First-principles data

HISS run on O vacancy close to the o-HfO2(100)/a-SiO2 heterointerface, 0.7 Å into the orthorhombic HfO2 from interface 1 (remark: one site in one model; the same calculation in HSE06 missed its lab check) finished: E(+1/0) − Ev, orthorhombic HfO2 = 5.60 eV
r2SCAN on HSE06 geometries run on zincblende Si0.5Ge0.5 [F-43m], Ta replacing Si, an ordered alloy, charge -1, spin 1, about Td symmetry, nucleus: Si with 4 Ge at 2.39 to 2.40 Å, 7.87 Å from the atom with the most spin, mean of 12 alike (remark: the isotropic part lacks core polarization) finished: Si-29 contact hyperfine constant = -1.82 MHz, ²⁹Si dipolar hyperfine coupling T (A∥ = a_iso + 2T) = 0.09 MHz
DFT (PBEsol) run on diffusion of the O vacancy along the Σ3 (112)[1-10] symmetric tilt grain boundary in rock-salt MgO, charge 0 (remark: the same calculation in r2SCAN missed its lab check; not relaxed in its magnetic state) finished: E_seg relative to the same defect in bulk MgO (negative = bound) = -0.78 eV
r2SCAN+rVV10 on rescaled PBEsol geometries run on TiN [Fm-3m], (3 3 2) slab, unreconstructed, vicinal to Ti-ended (111), second lowest-energy edge termination in PBEsol at midway chemical potentials, whose least coordinated atom is Ti with 2 neighbours, with 0.33 fewer N atoms per period than the crystal and its terraces would have (remark: not checked against measurements; run without spin, though a magnetic state lies lower) finished: work function = 4.37 eV; vs experimental value: TiN (Fm-3m): work function = 3.74 eV